Calculated properties

When CuInSn<sub>2</sub>O<sub>6</sub> [#146] (uniaxially strained by -2% along [11-20]) is calculated with PBEsol, the energy difference ΔE with respect to the unstrained lattice is 2.921 meV per atom and the axial stress under uniaxial loading (tensile positive) is -3.523 GPa. When Ge<sub>5</sub>Si<sub>8</sub>C [#160] is calculated with PBEsol, the volume is 19.6 Å³ per atom. When Ba<sub>2</sub>Au<sub>6</sub>Tl<sub>5</sub>In [#6] is calculated with AM05, the DOS within ~0.4 eV of E<sub>F</sub> is 0.392 states/eV per atom. When WMnFeGa [#93] is calculated with r2SCAN, the ΔE<sub>f</sub> is 0.15 eV/atom. In experiments on unstrained SnO2 (cassiterite, P42/mnm), the refractive index is 2.03 (at 589 nm, mean index, natural mineral). When alpha-PbO2-type SnO2 [Pbcn] (+2.4% uniaxial strain along [001]) is calculated with PBEsol, the strong-absorption onset (α = 10 μm⁻¹) is 3.309 eV, the R(589 nm) is 15.51 %, the refractive index at 589 nm is 2.280, the extinction coefficient at 589 nm is 0.189, the refractive index at 193 nm is 2.260 and the extinction coefficient at 193 nm is 0.798. When Cr<sub>2</sub>Co<sub>3</sub>Ir<sub>3</sub> [#69] (uniaxially strained by +2.25% along [100], zero transverse strain) is calculated with SevenNet-l3i5 (machine-learned potential), the energy difference ΔE with respect to the unstrained lattice is 6.381 meV per atom and the axial stress under uniaxial loading (tensile positive) is 7.077 GPa. When CuCdHgGaS4 [I-4] is calculated with PET-OMAD-S (machine-learned potential), the min. optical phonon freq. at Γ (imag. as negative) is 47.03 cm⁻¹. We ran r2SCAN on VMnFeGa [#215] (remark: doubtful: the cell isn't fully relaxed) and found that its DOS within ~0.4 eV of E<sub>F</sub> is 0.799 states/eV per atom, its spin polarisation in the vicinity of the Fermi level is -26.65 %, its maximum spin magnetic moment on a single atom is 3.206 μ_B and its ΔE vs. F-43m order is 44.30 meV per atom. We ran r2SCAN on Zr<sub>2</sub>CrMnCo<sub>2</sub> [#63] (+3% biaxial (100) strain at constant perpendicular cell length) (remark: doubtful: it relaxed to a cell whose proportions differ from the given one's by over 8%) and found that its DOS within ~0.4 eV of E<sub>F</sub> is 0.729 states/eV per atom, its spin polarisation in the vicinity of the Fermi level is -2.19 %, its maximum spin magnetic moment on a single atom is 3.289 μ_B, its energy difference ΔE with respect to the unstrained lattice is 23.32 meV per atom and its average in-plane stress (tensile positive) is 7.800 GPa. When ordered Hg<sub>0.75</sub>Zn<sub>0.25</sub>Se<sub>0.5</sub>Te<sub>0.5</sub> [#25] is calculated with r2SCAN, the volume is 30.6 Å³ per atom. We ran r2SCAN on Mg5TaO6 [C2/m] (remark: doubtful: a missing or small moment may come from starting with too little spin, or none) and found that its DOS within ~0.4 eV of E<sub>F</sub> is 0.412 states/eV per atom, its arithmetic mean of the Voigt and Reuss shear moduli is 89.89 GPa and its Hill-averaged Young's modulus is 227.0 GPa. When Hf4Zr2CoBi2 [Amm2] is calculated with LDA, the ΔE<sub>f</sub> is -0.38 eV/atom. When Ta<sub>5</sub>Cr<sub>2</sub> [#166] (-0.75% (0001) biaxial strain) is calculated with r2SCAN, the strain along the (0001) plane normal is 0.723 %. We ran PBEsol on FeCo<sub>2</sub>Ge [#123] (+0.8% (001) biaxial strain) and found that its lattice parameter a is 3.962 angstrom, its cell length c is 2.895 angstrom, its density is 9.002 g cm⁻³, its average nearest-neighbor distance is 2.453 angstrom, its min. Ge–1NN distance is 2.453 angstrom and its longest center-to-vertex distance in the Ge coordination polyhedron is 2.453 angstrom. We ran PBEsol on FePd<sub>3</sub> [#123] and found that its density is 11.15 g cm⁻³, its average nearest-neighbor distance is 2.700 angstrom, its lattice parameter a is 3.833 angstrom, its cell length c is 3.803 angstrom and its mean Pd-site bond distance (CN = 12) is 2.703 angstrom. When CoRu5Sn6 [C2/m] is calculated with SevenNet-l3i5 (machine-learned potential), the arithmetic mean of the Voigt and Reuss shear moduli is 33.73 GPa, the Hill-averaged Young's modulus is 93.29 GPa, the isotropic Poisson ratio (VRH) is 0.383, the longitudinal wave speed c<sub>L</sub> in a polycrystal is 4.423 km s⁻¹, the isotropic aggregate V<sub>S</sub> is 1.927 km s⁻¹ and the Debye temperature (elastic) is 240.9 K.